| Crystal | Case | Functional | Remark | Result |
|---|---|---|---|---|
| MFM capacitor of tetragonal (P4mm) BaTiO$_3$ (001) with its Ru-terminated RuAl(001) top and bottom electrodes shorted | 16 cation planes thick, ending in TiO2 below and BaO above, CsCl-type RuAl strained to fit the film, abrupt single-domain model, at the top electrode | r2SCAN+rVV10 | this method missed its lab check; the electrode is strained by up to 5.9%; carriers spilled into the film in r2SCAN+rVV10, so barriers and fields reflect a pinned band edge, not the interface; includes any change in the interface's bonding | n-type SBH difference between polarization states (away from minus toward the electrode) 0.04 eV; Δφ$_{Bn}$ on switching P from pointing toward the electrode to pointing away from it, scaled to the thick-film limit 0.05 eV; effective interfacial screening length 0.007 Å |
| short-circuited NiSi$_2$(111)/ZrO$_2$(111)/NiSi$_2$(111) capacitor with a ferroelectric Pca2_1 film and Si-terminated electrodes | thickness = 6 cation planes, misfit strain applied to the fluorite-type NiSi$_2$ electrodes, abrupt interfaces and a single domain assumed, polarization w.r.t. nonpolar cubic fluorite | RPBE on r2SCAN+rVV10 geometries | the same calculation in r2SCAN+rVV10 missed its lab check; the electrode is strained by up to 5.6%; includes any change in the interface's bonding | n-type SBH difference between polarization states (away from minus toward the electrode) -0.36 eV |